DFT results

Calculations on Sn2CdO2Cl2 [C2/m, monoclinic] with rVV10 yield a volume of 21.6 Å³/atom.
With PET-OMat-S (machine-learned potential), we obtain for Ir2PtNi [I-4m2, tetragonal] (+0.75% biaxial strain in the (001) plane) a volume of 14.0 Å³/atom.
Calculations on Ta4TiW5 [P4/mmm, tetragonal] with HISS+SOC yield a volume of 16.6 Å³/atom.
Calculations on In2Ga2S2TeSe [Pm] with LDA yield a volume of 23.7 Å³/atom.